DFT results

Q: What does r2SCAN+rVV10 give for HgFrSbTe3 in P21/m?
A: The mean Bader basin volume (Fr) is 44.2 Å³, the mean Bader basin volume (Hg) is 26.6 Å³, the mean Bader basin volume (Sb) is 25.3 Å³ and the mean Bader basin volume (Te) is 43.5 Å³.

Q: What does r²SCAN give for Ag5Co2La4 in P2/m?
A: The mean Bader basin volume (La) is 23.4 Å³, the mean Bader basin volume (Co) is 18.8 Å³ and the mean Bader basin volume (Ag) is 26.5 Å³.

Task: estimate the r²SCAN result for AuAg14Pd in Amm2.
Answer: mean Bader basin volume (Pd) 17.4 Å³, mean Bader basin volume (Ag) 16.9 Å³ and mean Bader basin volume (Au) 19.5 Å³

Q: What does r²SCAN give for Ag2RuLa8N in P-1?
A: The mean Bader basin volume (La) is 30.5 Å³, the mean Bader basin volume (Ru) is 35.2 Å³, the mean Bader basin volume (Ag) is 33.0 Å³ and the mean Bader basin volume (N) is 15.2 Å³.

Q: What does r²SCAN give for Al3ZnSr2 in Cm?
A: The mean Bader basin volume (Sr) is 20.3 Å³, the mean Bader basin volume (Zn) is 26.8 Å³ and the mean Bader basin volume (Al) is 26.8 Å³.

Task: estimate the r²SCAN result for Y2Ni2Zn in C2/c.
Answer: mean Bader basin volume (Y) 16.3 Å³, mean Bader basin volume (Ni) 19.7 Å³ and mean Bader basin volume (Zn) 19.9 Å³

Task: estimate the r2SCAN+rVV10 result for SiOF2 in Pnna.
Answer: mean Bader basin volume (Si) 2.7 Å³, mean Bader basin volume (O) 18.8 Å³ and mean Bader basin volume (F) 17.4 Å³

Task: estimate the r²SCAN result for AgOsF6 in R-3.
Answer: mean Bader basin volume (Ag) 19.7 Å³, mean Bader basin volume (Os) 10.5 Å³ and mean Bader basin volume (F) 15.1 Å³

Task: estimate the r2SCAN+rVV10 result for InBaLiSb2 in I-4m2.
Answer: mean Bader basin volume (Li) 3.9 Å³, mean Bader basin volume (Ba) 30.0 Å³, mean Bader basin volume (In) 26.9 Å³ and mean Bader basin volume (Sb) 44.0 Å³

Task: estimate the r²SCAN result for Nb7LaO12 in P21/c.
Answer: mean Bader basin volume (La) 19.4 Å³, mean Bader basin volume (Nb) 11.4 Å³ and mean Bader basin volume (O) 12.5 Å³

Task: estimate the r²SCAN result for CoMg2NaH8 in P-3m1.
Answer: mean Bader basin volume (Na) 11.0 Å³, mean Bader basin volume (Mg) 5.7 Å³, mean Bader basin volume (Co) 11.4 Å³ and mean Bader basin volume (H) 10.7 Å³

Task: estimate the r²SCAN result for AlY2La in Amm2.
Answer: mean Bader basin volume (La) 29.9 Å³, mean Bader basin volume (Y) 23.3 Å³ and mean Bader basin volume (Al) 37.5 Å³

Task: estimate the r²SCAN result for LaYMg14 in Amm2.
Answer: mean Bader basin volume (La) 34.6 Å³, mean Bader basin volume (Y) 25.3 Å³ and mean Bader basin volume (Mg) 23.9 Å³

Q: What does r2SCAN+rVV10 give for WTl2Cl8 in C2/m?
A: The mean Bader basin volume (Tl) is 29.6 Å³, the mean Bader basin volume (W) is 10.9 Å³ and the mean Bader basin volume (Cl) is 30.6 Å³.

Q: What does r²SCAN give for Ir3RhCr4 in Pmma?
A: The mean Bader basin volume (Cr) is 9.7 Å³, the mean Bader basin volume (Rh) is 15.9 Å³ and the mean Bader basin volume (Ir) is 18.0 Å³.

Q: What does r²SCAN give for Sc3ZrC2Sb2 in P3m1?
A: The mean Bader basin volume (Sc) is 10.7 Å³, the mean Bader basin volume (Zr) is 13.7 Å³, the mean Bader basin volume (C) is 17.8 Å³ and the mean Bader basin volume (Sb) is 31.2 Å³.

Task: estimate the r²SCAN result for CaAu2GaAl in P4/nmm.
Answer: mean Bader basin volume (Ca) 14.4 Å³, mean Bader basin volume (Au) 30.3 Å³, mean Bader basin volume (Ga) 16.6 Å³ and mean Bader basin volume (Al) 9.3 Å³

Task: estimate the r²SCAN result for Ir2RhTi4 in R-3m.
Answer: mean Bader basin volume (Ti) 10.2 Å³, mean Bader basin volume (Rh) 18.3 Å³ and mean Bader basin volume (Ir) 27.2 Å³

Q: What does r²SCAN give for Zr3GaCN in P-3m1?
A: The mean Bader basin volume (Zr) is 13.2 Å³, the mean Bader basin volume (Ga) is 24.5 Å³, the mean Bader basin volume (C) is 14.3 Å³ and the mean Bader basin volume (N) is 12.8 Å³.

Q: What does r2SCAN+rVV10 give for Sr6Ge2ON in P21/c?
A: The mean Bader basin volume (Sr) is 20.4 Å³, the mean Bader basin volume (Ge) is 50.9 Å³, the mean Bader basin volume (O) is 16.8 Å³ and the mean Bader basin volume (N) is 19.4 Å³.

Q: What does r²SCAN give for Cu2(PO4)F in C2/c?
A: The mean Bader basin volume (Cu) is 9.5 Å³, the mean Bader basin volume (P) is 2.7 Å³, the mean Bader basin volume (O) is 13.1 Å³ and the mean Bader basin volume (F) is 12.0 Å³.

Q: What does r²SCAN give for CoCu2SiS4 in Pmn21?
A: The mean Bader basin volume (Cu) is 13.4 Å³, the mean Bader basin volume (Co) is 12.8 Å³, the mean Bader basin volume (Si) is 6.1 Å³ and the mean Bader basin volume (S) is 23.8 Å³.

Task: estimate the r²SCAN result for Hf3PbO8 in P2.
Answer: mean Bader basin volume (Pb) 13.4 Å³, mean Bader basin volume (Hf) 10.1 Å³ and mean Bader basin volume (O) 13.4 Å³

Q: What does r²SCAN give for Al3Mo12Si in Pmmm?
A: The mean Bader basin volume (Mo) is 16.6 Å³, the mean Bader basin volume (Al) is 8.4 Å³ and the mean Bader basin volume (Si) is 15.0 Å³.

Q: What does r2SCAN+U+rVV10 give for Fe2Fr3Br8 in Cm?
A: The mean Bader basin volume (Fr) is 44.0 Å³, the mean Bader basin volume (Fe) is 13.4 Å³ and the mean Bader basin volume (Br) is 42.2 Å³.

Task: estimate the r²SCAN result for Tb2Te4O11 in C2/c.
Answer: mean Bader basin volume (Tb) 13.3 Å³, mean Bader basin volume (Te) 17.5 Å³ and mean Bader basin volume (O) 13.8 Å³

Task: estimate the r²SCAN result for TiAgAl2 in P4/mmm.
Answer: mean Bader basin volume (Ti) 12.8 Å³, mean Bader basin volume (Ag) 20.3 Å³ and mean Bader basin volume (Al) 15.6 Å³

Task: estimate the r²SCAN result for Pb3La4 in I-43d.
Answer: mean Bader basin volume (La) 26.9 Å³ and mean Bader basin volume (Pb) 45.8 Å³

Q: What does r²SCAN give for zirconium in R-3m?
A: The mean Bader basin volume (Zr) is 23.5 Å³.

Task: estimate the r2SCAN+rVV10 result for La3SeS2 in P-3m1.
Answer: mean Bader basin volume (La) 22.9 Å³, mean Bader basin volume (Se) 32.2 Å³ and mean Bader basin volume (S) 28.1 Å³

Task: estimate the r²SCAN result for NiZrSi2 in Immm.
Answer: mean Bader basin volume (Zr) 13.8 Å³, mean Bader basin volume (Ni) 14.1 Å³ and mean Bader basin volume (Si) 15.4 Å³

Q: What does r²SCAN give for Gd4Ru6O19 in I23?
A: The mean Bader basin volume (Gd) is 14.6 Å³, the mean Bader basin volume (Ru) is 9.7 Å³ and the mean Bader basin volume (O) is 11.7 Å³.